First-principles data

crystal, symmetry, case, theory, remark, result
Hf2PdCu2, P4/mbm, -, r2SCAN meta-GGA, -, lattice constant a 6.867 Å; lattice constant c 3.441 Å; density 12.09 g/cm³; mean distance to the nearest neighbour 2.550 Å; shortest distance between two atoms 2.416 Å
Cu5Ge, R32, "neutral Ge vacancy, 24-atom cell, Cu-rich", r2SCAN meta-GGA, doubtful, formation energy 1.36 eV
Pd4Au3Al, "I4/mmm, #139", -, BEEF-vdW, -, density of states within about 0.2 eV of the Fermi level 0.203 states/eV per atom
Nb3TeCl7, "P-3m1, #164", "2D sheet, 1-layer-thick film", HSE06+D3(BJ), -, theoretical band gap 1.67 eV